Simulation summary

## Zn2CdSe2Te [P3m1], (11-20) face, 6.3 Å thick
HSE06 results
surface energy: 0.31 J m⁻²